Within r2SCAN, Na2CsP (R3m) is found to have a lattice parameter a of 4.979 angstrom, a unit-cell parameter c of 19.52 angstrom, a ρ_calc of 2.494 g cm⁻³ and a mean nearest-neighbour (NN) spacing of 3.038 angstrom.
CrWSb4 (I422) was studied in r2SCAN, where its density of states within about 0.4 eV of the Fermi energy equals 0.573 states/eV per atom, its spin polarisation of the electronic states near the Fermi level equals 2.09 %, its maximum zone-centre vibrational frequency of the computational cell equals 183.6 1/cm, its highest spin magnetic moment among all atomic sites equals 3.339 μB and its E_mix (ref. CrSb2 and WSb2, both I4/mcm) equals -11.92 meV atom⁻¹.
Within PET-OMAD-S (machine-learned potential), ZnMgTe2 (I-42d) (-1% equibiaxial strain in (110)) is found to have an average volume per atom of 30.3 Å³/atom.
Within PBEsol, Mo2TiTa (C2/m) is found to have a polycrystalline Poisson's ratio ν (Hill average) of 0.358, a v_L (polycrystal) of 5.272 km/s, a transverse wave speed c_T in a polycrystalline solid of 2.477 km/s and a Debye characteristic temperature from elastic data of 330.1 K.